Calculations on cubic InN (-2.4% uniaxial strain parallel to [111]) with PBEsol on HSE06 bands with spin–orbit coupling (remark: doubtful) yield a one-third of the trace of the hole mobility tensor at 300 K of 199.6 cm²/Vs, a hole mobility along the stress direction at 300 K of 456.8 cm²/Vs and a mean transverse hole mobility μh (⊥ loading axis, T = 300 K) of 71.07 cm²/Vs. Experimentally, unstrained InN (wurtzite, P63mc) has a hole mobility of 30 cm²/(V s) (300 K).
Calculations on hexagonal Nb4RuAlN2 (space group P-6m2, no. 187) with PET-MAD-S 1.6 (machine-learned potential) yield an atomic volume of 13.8 Å^3/atom.
Calculations on 2H-YCuO2 with PET-OMAD-S+D3(BJ) (machine-learned potential) yield a mean phonon thermal conductivity κph at a temperature of 300 K of 12.88 W m⁻¹ K⁻¹, a κL (⊥ c, 300 K) of 12.39 W m⁻¹ K⁻¹, a c-axis component of the lattice thermal conductivity tensor at 300 K of 13.86 W m⁻¹ K⁻¹ and a directionally averaged lattice thermal conductivity at 300 K without isotope scattering of 12.98 W m⁻¹ K⁻¹.
Calculations on rhombohedral ScNaS2 (space group R-3m, no. 166) (constrained to the ScCuS2 lattice) with HSE06 yield a theoretical Eg of 3.30 eV.
With SG4, we obtain for cubic Pt7Cu (space group Fm-3m, no. 225) a near-Fermi-level density of states (DOS, window half-width ≈ 0.2 eV) of 1.170 states/eV per atom.
Calculations on tetragonal Mg2CdZnO4 (space group P-4m2, no. 115) (-1% uniaxial strain parallel to [001]) with r2SCAN+D3(BJ)-ATM yield a theoretical smallest direct gap of 1.864 eV.
Calculations on trigonal CaZn5P4 (space group P-3m1, no. 164) with PET-OMat-S (machine-learned potential) yield an atomic volume of 18.2 Å^3/atom.
Calculations on trigonal AgAlS2 (space group P3m1, no. 156) ((10-10) plane strained biaxially by +0.5%) with r²SCAN (remark: without LO-TO splitting) yield an ω_max(Γ) of 442 cm^-1.
Calculations on La2O2Te (space group P-3m1) with GGA-PBEsol yield a formation energy from the elements of -2.95 eV/atom.
Calculations on In4Te2SeS (space group R3m) with PET-MAD-S 1.6+D3(BJ) (machine-learned potential) yield an atomic volume of 31.3 Å^3/atom.
With r²SCAN, we obtain for rhombohedral InAl3AsSb3 (space group R3m, no. 160) (constrained to the InAl3PSb3 lattice) a theoretical Eg of 0.85 eV.
With r2SCANh, we obtain for trigonal AcScTeO6 (space group P312, no. 149) (+2% uniaxial strain parallel to [0001]) a theoretical smallest direct gap of 4.655 eV, an elastic strain energy of 2.153 meV per atom and a tension-positive uniaxial stress of 2.382 GPa.